Calculated properties

a Ga dangling bond (backed by three N) near the interface of SiO2 on the polar faces of Al0.25Ga0.75N, 0.6 Å into the Al0.25Ga0.75N from interface 1, the metal face, (0001), of Al0.25Ga0.75N against SiO2, total charge 0, reaction: among the atoms of Ga-H + HCl, a step that breaks Ga-O, Ga-H and Cl-H and forms Al-Cl and H-H by HISS (remark: one path at one site in one model; an end point may not be fully relaxed; may include a change elsewhere in the stack; the path dips below its end; not checked against measurements) -> reaction energy, ΔE -1.38 eV